First-principles data

HSE predicts that a vacancy of Al in theta-Al2O3 in C2/m (charge +2, spin 3/2, on the Al site with 4 O at a mean 1.77 Å, about C1 symmetry, nucleus: Al with 6 O at 1.85 to 2.00 Å, 1.9 Å from the atom with the most spin, mean of 2 alike) (remark: a lower, rearranged state exists; the state is in doubt; the ground state is unsure; the isotropic part lacks core polarization) has a smallest-magnitude principal value of the ²⁷Al hyperfine tensor of -7.10 MHz, an intermediate-magnitude principal value of the ²⁷Al hyperfine tensor of -8.21 MHz and a principal ²⁷Al hyperfine coupling of largest magnitude of -8.36 MHz. r2SCAN+rVV10 predicts that the etch step *In + *OH + HF(g) + NH3(g) → *In-F + H2O(g) + NH3(g) (HF turning OH into H2O, with NH3 as the proton's relay, with its F going to In) on amorphous InGaZnO4 with 6.9 OH per nm² (1.16 nm² cell) (remark: not checked against measurements; a barrierless path may exist; a higher saddle may lie on the way; one patch of a glass that a learned potential made; the saddle covers only a later part of the step; the surface is metastable, as it has a lower form) has an activation barrier relative to the initial state of 0.04 eV and a transition-state energy vs. reactants at infinite separation of -1.75 eV. optB88-vdW//rev-vdW-DF2 predicts that the reaction Ru(Me-amd)2* → Ru(CH3NC(CH2)NCH3)(Me-amd)* + H* on Ru(10-11) (Me-amd: N,N'-dimethylacetamidinate) (remark: the same calculation in rev-vdW-DF2 missed its lab check) has an activation energy from the adsorbed reactant of 0.33 eV. B3LYP-D4/C-PCM predicts that the second intermediate in the aqueous cleavage of the Si-H bond of Si(OH)3-H by F⁻ (3 further explicit waters, etchant at 1 mol/L, associative path; at this point: with the bond broken and a new group on the center) has a r(Si–H_leaving) of 3.454 Å, a new Si–F bond length of 1.619 Å and a bond angle between the newly attached and departing groups of 134 degrees. scalar-relativistic CCSD(T) predicts that an isolated neutral H–I atom pair (head-on approach along the lowest potential curve found, at the stated c.m. energy) (remark: not checked against measurements) has a r_min(E = 1000 eV) of 0.2083 Å and a r_min(E = 3000 eV) of 0.1112 Å. ωB97M-V//ωB97X-D3(BJ) gives gaseous W(CO)(N2) (name: carbonyl(dinitrogen)tungsten) (remark: a ground state's spin is unsure; spin-contaminated; lacks the spin-orbit correction; not a one-electron transition, so may not be a spectrum's first strong band) an E(anion//anion) − E(anion//neutral) of -0.28 eV. r2SCAN + T-matrix and Boltzmann transport gives the O_i defect in zincblende Ge0.5Si0.5 (ordered cell, neutral defect) (remark: this method missed its lab check; the real, disordered material conducts heat much less well; rough, as an atom is too loosely held to be harmonic) a defect concentration for a 10% reduction in lattice thermal conductivity at 300 K of 5.7e+18 per cm³ and a defect concentration for a 50% reduction in lattice thermal conductivity at 300 K of 1e+20 per cm³. GGA-PBEsol predicts that Y5Si3H in P63/mcm (r2SCAN structure) (remark: a lower, magnetic state may exist) has an average Fermi velocity of 2.80 ×10⁵ m/s. DD-PBE0 on HSE06 geometries gives the Os_i defect in Si (charge -1, spin 1/2, about D2d symmetry, nucleus: Si with 4 Si at 2.30 to 2.35 Å, 4.77 Å from the atom with the most spin, mean of 4 alike) (remark: the isotropic part lacks core polarization) an isotropic ²⁹Si hyperfine parameter A_iso of 4.59 MHz and an anisotropic HF interaction constant b for ²⁹Si (defined by A∥ = a + 2b) of 0.22 MHz. transition-state theory on rev-vdW-DF2//r2SCAN+rVV10 predicts that the etch step (*O)2SiF2 + NH3(g) → (*O)SiF2(NH2) + *OH (NH3 breaking the Si-O back bond; once the site has reacted with 1 HF) on α-cristobalite SiO2(101) at a single-silanol coverage of 4.9 groups/nm² (simulation box with 1.63 nm² in-plane area) (remark: r2SCAN+rVV10 missed its lab check on barriers) has a log₁₀[r(1 Torr, 250 °C)/s⁻¹] for reaction from the gas phase (r per free site) of -4.5, a log₁₀[r(1 Torr, 600 °C)/s⁻¹] for reaction from the gas phase (r per free site) of -1.8, a common logarithm of the rate coefficient in s⁻¹ for crossing the barrier from the adsorbed state at 25 °C of -9.2, a common logarithm of the rate coefficient in s⁻¹ for crossing the barrier from the adsorbed state at 250 °C of -0.2 and a common logarithm of the rate coefficient in s⁻¹ for crossing the barrier from the adsorbed state at 600 °C of 4.6. DD-RSH-CAM predicts that the As_O defect in ordered Hf0.5Zr0.5O2 in P21, monoclinic (ordered alloy structure, 2a position with a local environment of 2 Zr, 1 Hf and 1 O, site–neighbour distances averaging 2.21 Å) (remark: a further charge may be stable; this method missed its lab check) has a maximum stable charge state of 7 e and a lower limit of the stable charge states of -1 e. HSE predicts that the (Cl_O + V_O) complex in bixbyite In2O3 (at the global minimum of its migration energy profile) (remark: a rival form or path lies close; not checked against measurements) has a min eig(Pij), elastic dipole tensor, q = +3, EF − E_VBM = 0 (positive for expansion) of 10.6 eV, an intermediate principal value of the elastic dipole tensor (positive = expansive) for charge state +3, Fermi level at the VBM of 17.5 eV and a highest elastic dipole principal value for the defect with charge +3, Fermi level at the top of the valence band (expansion positive) of 21.4 eV. r2SCAN+rVV10 gives an O atom (in ClMoO2; bonded to Mo, and to Hf of the surface) of the adsorbed product of the step O-H* + MoO2Cl2 → O-MoO2Cl* + HCl on OH-terminated amorphous HfO2 (6.7 OH nm⁻²) (coverage 0.84 × 10¹⁴ cm⁻²) (remark: one small patch, and a learned potential made the glass; the product may have lower forms) an internuclear distance of the oxygen-molybdenum bond of 1.79 Å, an O–Hf(surf) bond length of 2.15 Å and a perpendicular height above the outermost heavy atom of the adsorbate-free substrate of -0.9 Å. r2SCAN on r2SCAN+rVV10 geometries predicts that the reaction Si-N + CH3OH → Si-OCH3 + H-N of one molecule with one Si-N bond in hydrogenated amorphous silicon nitride (a-SiN:H, 20 at.% H, Si44N62H26 supercell) (at one 1.79 Å bond picked for a low transition state, with the attacked Si bonded to 1 H and 3 N, and the leaving N to 1 H and 2 Si at angles of 119° and 126° to the bond) (remark: barely checked against measurements; the glass is a bond-switching model; probably about 0.2 eV too low, to judge by coupled cluster on molecules; includes a lasting rearrangement of the glass) has an ETS (vs. free gas + empty glass) of 0.52 eV. non-spin-polarized r2SCAN+rVV10//rev-vdW-DF2 predicts that the surface step CH3CH2OH* + O* → CH3CH2O* + OH* on the (110) face of molybdenum (remark: the same calculation in rev-vdW-DF2 missed its lab check; these minima needn't be the lowest) has an Ea (forward, from the last local minimum before the TS) of 0.175 eV and a reverse Ea from the product-side minimum next to the TS of 0.220 eV. rev-vdW-DF2//r2SCAN+rVV10 predicts that tricarbonyl(cycloheptatriene)molybdenum adsorbed on a full inhibitor layer of acetic acid (bound by AcOH → C2H3O2* + ½ H2; 5.6 per nm²), less one molecule per cell, on bare TiN(100) (1.78 nm² cell) (remark: not checked against measurements) has an energy change on adsorption of the intact molecule (negative if bound) of -0.86 eV. HSE gives oxygen vacancy (V_O) in the vicinity of the SiO2/Si(001) interface (z = 5.4 Å into a-SiO2 (z = 0 at interface 2), bonding neighbors: 2 Si) (remark: one site in one model; shallow levels aren't counted) an equilibrium charge state for any Fermi level position in the Si gap of 0.00 e. PBE0-D3(BJ)/SMD//B3LYP-D4 predicts that the reaction CH3C(O)OOH + GeH2(OH)(GeH3) → CH3COOH + GeH(OH)2(GeH3) in aqueous solution (solutes in molecular (undissociated) form, 1 M in pure water, implicit solvation only) (remark: checked against only a few measurements) has a Gibbs free energy of reaction at 25 °C of -374.4 kJ mol⁻¹. r2SCAN+rVV10 gives layered hexagonal (held flat) Al0.83Sc0.17N with Lu on 12.5% of the cation sites (stress-free, one quasi-random Al34Sc8Lu6N48 cell) an effective coordination number of aluminum of 4.5, an average bond length lav of Al of 1.974 Å, an effective coordination number of lutetium of 4.9, an average bond length lav of Lu of 2.179 Å, an effective coordination number of scandium of 4.8 and an average bond length lav of Sc of 2.111 Å. transition-state theory on optB88-vdW//r2SCAN+rVV10 predicts that the reaction Mo(CO)6 → MoC6O6(NH2)* (in which the surface's Si-N bond parts, with what it took from the surface in brackets) at a full inhibitor layer of benzotriazole (bound by benzotriazole + NH2* → C6H4N3* + NH3; 3.4 per nm²), less one molecule per cell, on a-Si3N4 with 4.3 NH2/nm² and 4.3 NH/nm² (at a gas pressure of 10 Pa, in a 1.16 nm² simulation cell) (remark: not checked against measurements; from a constrained structure, not a true saddle; its edge-sharing tetrahedra may be unusually reactive; one patch of a glass that a learned potential made; the slab has a lower form; with estimated vibrations) has a base-10 logarithm of the unimolecular rate constant from the adsorbed state in s⁻¹ at 250 °C of -23.3. optB88-vdW//rev-vdW-DF2 predicts that cyclo[CH(SiCl2)CHCHCHCH]* → cyclo[CH(SiCl)CHCHCHCH]* + Cl* on Si-terminated IrSi(011) (b < a < c) (remark: the same calculation in rev-vdW-DF2 missed its lab check) has an activation energy from the adsorbed reactant of 0.46 eV. ωB97M-V//PBE0-D3(BJ) gives the gas-phase reaction MoO(OEt)4 → MoO(OEt)3 + OEt (remark: not checked against measurements; unsure, as CCSD(T) disagrees) a bond-breaking enthalpy at 298 K of 256.8 kJ mol⁻¹, a ΔG (298 K, 1 bar) of 190 kJ mol⁻¹, a ΔG (500 K, 1 bar) of 144 kJ mol⁻¹ and a ΔG (700 K, 1 bar) of 99 kJ mol⁻¹. scalar-relativistic LDA predicts that an isolated neutral Cr–Zr atom pair (lowest-lying state found, unrestricted orbitals) (remark: unlike r2SCAN's) has a net unpaired electron count at an internuclear distance of 1.5 Å of 0.00. r2SCAN with semicore states predicts that an O atom (bonded to 2 In and 2 Zn at 1.97 to 2.15 Å) in amorphous InGaZnO_x (In/Ga/Zn molar ratio 4/2/3) (sample 6, generated by quenching, no defect introduced) (remark: such values missed their lab check; a learned potential made the glass) has a C_Q (e²qQ/h) of ¹⁷O of 1.70 MHz. GGA-PBEsol gives Co-doped Cu(111) with 0.25 ML Co substituted in the surface layer (remark: the added element's arrangement is assumed) a first moment of the d-projected DOS of top-layer Co, relative to the Fermi level of -1.06 eV and a first moment of the d-projected DOS of top-layer Cu, relative to the Fermi level of -2.46 eV.